First-principles data

crystal  system  method  remark  ¹⁸⁹Os hyperfine anisotropy (A∥ − A_iso)/2 [MHz]
magnesium oxide  Os_Mg defect, charge +3, spin 3/2, about Oh symmetry, nucleus: Os with 6 O at 1.96 to 1.97 Å, part of the defect and with the most spin  HSE06  transition-metal guests' couplings missed their lab check; the orbital term is left out, and may be large; the isotropic part lacks core polarization; in a test radical the isotropic part was over 25% off the all-electron value  0.00